{"compound": "orthorhombic C4N6", "space_group": "Cmce", "method": "HSE06 with spin-orbit coupling where it matters, averaged at 300 K", "average hole effective mass (HSE06) [m_e]": 4.32}
{"compound": "trigonal Ca3N2", "space_group": "P-3m1", "method": "HSE06 with spin-orbit coupling where it matters, averaged at 300 K, over all directions", "average hole effective mass (HSE06) [m_e]": 2.70}